Relaxed structures from a DFT study of N2 adsorbed on Rh(111) precovered with 3.0 PF3 per nm²

They can include metastable forms and reference structures, such as a clean host or a free molecule. Learned potentials proposed many of the starting structures, and made any amorphous part.

A slab (F9N2P3Rh64), relaxed in rev-vdW-DF2 with the first 32 atoms held:
78
Lattice="10.7803 0 0 -5.3901 9.336 0 0 0 22.5" pbc="T T F"
Rh 0 1.556 6
Rh 2.695 1.556 6
Rh 5.39 1.556 6
Rh 8.085 1.556 6
Rh -1.347 3.89 6
Rh 1.347 3.89 6
Rh 4.043 3.89 6
Rh 6.738 3.89 6
Rh -2.695 6.224 6
Rh 0 6.224 6
Rh 2.695 6.224 6
Rh 5.39 6.224 6
Rh -4.043 8.558 6
Rh -1.348 8.558 6
Rh 1.348 8.558 6
Rh 4.043 8.558 6
Rh 1.347 0.778 8.2
Rh 4.043 0.778 8.2
Rh 6.738 0.778 8.2
Rh 9.433 0.778 8.2
Rh 0 3.112 8.2
Rh 2.695 3.112 8.2
Rh 5.39 3.112 8.2
Rh 8.085 3.112 8.2
Rh -1.347 5.446 8.2
Rh 1.347 5.446 8.2
Rh 4.043 5.446 8.2
Rh 6.738 5.446 8.2
Rh -2.695 7.78 8.2
Rh 0 7.78 8.2
Rh 2.695 7.78 8.2
Rh 5.39 7.78 8.2
Rh 2.684 0.006 10.361
Rh 5.388 0.01 10.382
Rh 8.085 0.001 10.373
Rh 1.343 2.342 10.373
Rh 4.044 2.333 10.38
Rh 6.728 2.331 10.382
Rh 9.423 2.34 10.359
Rh -2.695 4.677 10.376
Rh 0.001 4.667 10.375
Rh 2.686 4.666 10.374
Rh 5.38 4.675 10.361
Rh -4.043 7.001 10.375
Rh -1.355 6.998 10.374
Rh 1.338 7.007 10.36
Rh 4.041 7.011 10.377
Rh 5.382 9.333 10.377
Rh 2.674 1.545 12.519
Rh -0.013 1.566 12.516
Rh 8.087 1.577 12.521
Rh -1.366 3.884 12.525
Rh 4.04 3.913 12.521
Rh 6.725 3.898 12.512
Rh 0 6.242 12.524
Rh 2.683 6.231 12.516
Rh 5.374 6.216 12.527
Rh 1.329 8.546 12.519
Rh -4.046 8.577 12.524
Rh -1.362 8.563 12.513
Rh 5.379 1.561 12.697
Rh 1.338 3.895 12.708
Rh -2.706 6.231 12.707
Rh 4.031 8.565 12.705
N 5.375 1.573 14.628
P 1.353 3.858 14.844
P -2.692 6.258 14.843
P 3.984 8.579 14.841
F 10.338 0.207 15.634
F 2.295 2.841 15.599
F 0.025 3.533 15.629
F 7.445 5.059 15.642
F 1.763 5.155 15.642
F -1.316 6.313 15.613
F 4.303 7.254 15.635
F -3.405 7.435 15.616
F 2.647 8.955 15.594
N 5.377 1.58 15.744

A slab (F9N2P3Rh64), relaxed in rev-vdW-DF2 with the first 32 atoms held:
78
Lattice="10.7803 0 0 -5.3901 9.336 0 0 0 22.5" pbc="T T F"
Rh 0 1.556 6
Rh 2.695 1.556 6
Rh 5.39 1.556 6
Rh 8.085 1.556 6
Rh -1.347 3.89 6
Rh 1.347 3.89 6
Rh 4.043 3.89 6
Rh 6.738 3.89 6
Rh -2.695 6.224 6
Rh 0 6.224 6
Rh 2.695 6.224 6
Rh 5.39 6.224 6
Rh -4.043 8.558 6
Rh -1.348 8.558 6
Rh 1.348 8.558 6
Rh 4.043 8.558 6
Rh 1.347 0.778 8.2
Rh 4.043 0.778 8.2
Rh 6.738 0.778 8.2
Rh 9.433 0.778 8.2
Rh 0 3.112 8.2
Rh 2.695 3.112 8.2
Rh 5.39 3.112 8.2
Rh 8.085 3.112 8.2
Rh -1.347 5.446 8.2
Rh 1.347 5.446 8.2
Rh 4.043 5.446 8.2
Rh 6.738 5.446 8.2
Rh -2.695 7.78 8.2
Rh 0 7.78 8.2
Rh 2.695 7.78 8.2
Rh 5.39 7.78 8.2
Rh 0 0 10.374
Rh 5.379 0.006 10.361
Rh 8.082 0.01 10.382
Rh 1.338 2.34 10.36
Rh 4.04 2.343 10.375
Rh 6.739 2.333 10.38
Rh 9.423 2.331 10.382
Rh -0.001 4.677 10.374
Rh 2.696 4.667 10.375
Rh 5.381 4.668 10.374
Rh 8.074 4.675 10.361
Rh -4.044 7.011 10.377
Rh -1.347 7.002 10.376
Rh 1.34 6.998 10.375
Rh 4.032 7.008 10.359
Rh -2.704 9.333 10.377
Rh 5.368 1.547 12.522
Rh 0.001 1.578 12.519
Rh 2.683 1.563 12.516
Rh -1.359 3.901 12.513
Rh 1.332 3.882 12.524
Rh 6.736 3.914 12.519
Rh -2.713 6.218 12.525
Rh 2.691 6.244 12.525
Rh 5.374 6.231 12.516
Rh 4.025 8.547 12.521
Rh -1.349 8.576 12.527
Rh 1.334 8.566 12.512
Rh 8.075 1.563 12.697
Rh 4.033 3.896 12.708
Rh -0.011 6.23 12.708
Rh -4.055 8.565 12.706
N 8.066 1.569 14.628
P 4.071 3.901 14.845
P -0.016 6.209 14.844
P -4.088 8.595 14.842
F 0.306 0.225 15.597
F 3.147 2.901 15.642
F 5.421 3.588 15.602
F 0.616 4.984 15.613
F 3.693 5.216 15.63
F -1.387 6.253 15.625
F 6.343 7.276 15.634
F 0.717 7.359 15.636
F -2.782 8.984 15.635
N 8.062 1.572 15.744

A slab (F9N2P3Rh64), relaxed in rev-vdW-DF2 with the first 32 atoms held:
78
Lattice="10.7803 0 0 -5.3901 9.336 0 0 0 22.5" pbc="T T F"
Rh 0 1.556 6
Rh 2.695 1.556 6
Rh 5.39 1.556 6
Rh 8.085 1.556 6
Rh -1.347 3.89 6
Rh 1.347 3.89 6
Rh 4.043 3.89 6
Rh 6.738 3.89 6
Rh -2.695 6.224 6
Rh 0 6.224 6
Rh 2.695 6.224 6
Rh 5.39 6.224 6
Rh -4.043 8.558 6
Rh -1.348 8.558 6
Rh 1.348 8.558 6
Rh 4.043 8.558 6
Rh 1.347 0.778 8.2
Rh 4.043 0.778 8.2
Rh 6.738 0.778 8.2
Rh 9.433 0.778 8.2
Rh 0 3.112 8.2
Rh 2.695 3.112 8.2
Rh 5.39 3.112 8.2
Rh 8.085 3.112 8.2
Rh -1.347 5.446 8.2
Rh 1.347 5.446 8.2
Rh 4.043 5.446 8.2
Rh 6.738 5.446 8.2
Rh -2.695 7.78 8.2
Rh 0 7.78 8.2
Rh 2.695 7.78 8.2
Rh 5.39 7.78 8.2
Rh 2.69 0.004 10.378
Rh 5.385 0.002 10.356
Rh 8.08 0.007 10.384
Rh 10.777 0.002 10.357
Rh 1.343 2.339 10.378
Rh 4.035 2.335 10.377
Rh 6.733 2.337 10.385
Rh 9.425 2.334 10.384
Rh -0.004 4.674 10.377
Rh 2.691 4.67 10.357
Rh 5.384 4.674 10.377
Rh 8.081 4.671 10.356
Rh -1.354 7.006 10.38
Rh 1.341 7.001 10.376
Rh 4.037 7.005 10.378
Rh 6.732 7.003 10.378
Rh -0.008 1.559 12.52
Rh 5.378 1.558 12.523
Rh -1.36 3.901 12.52
Rh 1.341 3.896 12.525
Rh 4.029 3.9 12.522
Rh 6.731 3.898 12.52
Rh -2.706 6.227 12.526
Rh 2.684 6.227 12.525
Rh -4.056 8.567 12.523
Rh -1.354 8.564 12.526
Rh 1.333 8.566 12.517
Rh 4.037 8.563 12.523
Rh 2.688 1.561 12.703
Rh 8.079 1.56 12.698
Rh -0.008 6.228 12.704
Rh 5.382 6.229 12.703
N 8.065 1.568 14.626
P 2.671 1.563 14.839
P -0.017 6.246 14.84
P 5.379 6.236 14.839
F 3.32 0.357 15.623
F 1.296 1.601 15.611
F 3.386 2.733 15.622
F 6.049 5.042 15.622
F 0.658 5.058 15.629
F -1.391 6.261 15.616
F 4.007 6.258 15.62
F 0.676 7.435 15.612
F 6.081 7.418 15.614
N 8.06 1.571 15.743

A slab (F9N2P3Rh64), relaxed in rev-vdW-DF2 with the first 32 atoms held:
78
Lattice="10.7803 0 0 -5.3901 9.336 0 0 0 22.5" pbc="T T F"
Rh 0 1.556 6
Rh 2.695 1.556 6
Rh 5.39 1.556 6
Rh 8.085 1.556 6
Rh -1.347 3.89 6
Rh 1.347 3.89 6
Rh 4.043 3.89 6
Rh 6.738 3.89 6
Rh -2.695 6.224 6
Rh 0 6.224 6
Rh 2.695 6.224 6
Rh 5.39 6.224 6
Rh -4.043 8.558 6
Rh -1.348 8.558 6
Rh 1.348 8.558 6
Rh 4.043 8.558 6
Rh 1.347 0.778 8.2
Rh 4.043 0.778 8.2
Rh 6.738 0.778 8.2
Rh 9.433 0.778 8.2
Rh 0 3.112 8.2
Rh 2.695 3.112 8.2
Rh 5.39 3.112 8.2
Rh 8.085 3.112 8.2
Rh -1.347 5.446 8.2
Rh 1.347 5.446 8.2
Rh 4.043 5.446 8.2
Rh 6.738 5.446 8.2
Rh -2.695 7.78 8.2
Rh 0 7.78 8.2
Rh 2.695 7.78 8.2
Rh 5.39 7.78 8.2
Rh -0.005 0.009 10.354
Rh 2.695 0.01 10.375
Rh 5.388 0.01 10.357
Rh 8.071 0.008 10.37
Rh 1.341 2.336 10.378
Rh 4.041 2.328 10.377
Rh 6.736 2.346 10.415
Rh 9.422 2.338 10.381
Rh -0.012 4.67 10.38
Rh 2.69 4.666 10.354
Rh 5.387 4.658 10.372
Rh 8.074 4.658 10.384
Rh -4.036 7.006 10.356
Rh -1.349 7.003 10.376
Rh 1.33 7.004 10.376
Rh 4.029 7.007 10.356
Rh 5.375 1.546 12.526
Rh -0.003 1.555 12.525
Rh -1.343 3.894 12.525
Rh 1.343 3.896 12.521
Rh 4.013 3.91 12.515
Rh -2.716 6.25 12.512
Rh 2.7 6.228 12.522
Rh 5.366 6.257 12.505
Rh 4.048 8.539 12.513
Rh -4.059 8.556 12.521
Rh -1.353 8.562 12.525
Rh 1.336 8.561 12.521
Rh 8.095 1.535 12.706
Rh 2.688 1.558 12.703
Rh 6.714 3.923 12.706
Rh -0.004 6.228 12.704
N 6.552 4.178 14.617
P 8.234 1.286 14.827
P 2.699 1.56 14.84
P -0.036 6.207 14.84
F 8.954 0.035 15.466
F 3.3 0.324 15.616
F 1.339 1.665 15.632
F 3.482 2.692 15.613
F 0.662 5.024 15.617
F -1.417 6.173 15.604
F 0.617 7.4 15.639
F 6.903 1.209 15.673
F 8.962 2.399 15.677
N 6.442 4.353 15.715

A slab (F9N2P3Rh64), relaxed in rev-vdW-DF2 with the first 32 atoms held:
78
Lattice="10.7803 0 0 -5.3901 9.336 0 0 0 22.5" pbc="T T F"
Rh 0 1.556 6
Rh 2.695 1.556 6
Rh 5.39 1.556 6
Rh 8.085 1.556 6
Rh -1.347 3.89 6
Rh 1.347 3.89 6
Rh 4.043 3.89 6
Rh 6.738 3.89 6
Rh -2.695 6.224 6
Rh 0 6.224 6
Rh 2.695 6.224 6
Rh 5.39 6.224 6
Rh -4.043 8.558 6
Rh -1.348 8.558 6
Rh 1.348 8.558 6
Rh 4.043 8.558 6
Rh 1.347 0.778 8.2
Rh 4.043 0.778 8.2
Rh 6.738 0.778 8.2
Rh 9.433 0.778 8.2
Rh 0 3.112 8.2
Rh 2.695 3.112 8.2
Rh 5.39 3.112 8.2
Rh 8.085 3.112 8.2
Rh -1.347 5.446 8.2
Rh 1.347 5.446 8.2
Rh 4.043 5.446 8.2
Rh 6.738 5.446 8.2
Rh -2.695 7.78 8.2
Rh 0 7.78 8.2
Rh 2.695 7.78 8.2
Rh 5.39 7.78 8.2
Rh 2.693 0.007 10.375
Rh 5.39 0.008 10.355
Rh 8.075 0.008 10.377
Rh 10.776 0.005 10.356
Rh 1.34 2.337 10.377
Rh 4.038 2.329 10.373
Rh 6.731 2.344 10.393
Rh 9.424 2.337 10.379
Rh -0.011 4.673 10.377
Rh 2.689 4.67 10.352
Rh 5.386 4.666 10.382
Rh 8.072 4.662 10.368
Rh -1.352 7.005 10.373
Rh 1.337 7.005 10.376
Rh 4.037 7.003 10.376
Rh 6.733 7 10.371
Rh -0.006 1.558 12.525
Rh 5.376 1.55 12.521
Rh -1.348 3.896 12.524
Rh 1.339 3.896 12.522
Rh 4.003 3.897 12.501
Rh -2.693 6.249 12.501
Rh 2.688 6.228 12.522
Rh -4.058 8.568 12.524
Rh -1.351 8.566 12.524
Rh 1.335 8.565 12.522
Rh 4.044 8.554 12.52
Rh 6.739 3.896 12.638
Rh 5.37 6.265 12.646
Rh 8.089 1.545 12.698
Rh 2.688 1.557 12.706
Rh -0.003 6.229 12.702
N 6.277 4.54 14.596
N 5.713 5.546 14.563
P 8.103 1.51 14.837
P 2.689 1.579 14.842
P -0.042 6.228 14.838
F 8.806 0.316 15.591
F 3.321 0.367 15.63
F 6.736 1.48 15.621
F 1.321 1.65 15.624
F 3.432 2.741 15.608
F 8.784 2.691 15.629
F 0.641 5.043 15.624
F -1.426 6.215 15.595
F 0.623 7.42 15.629
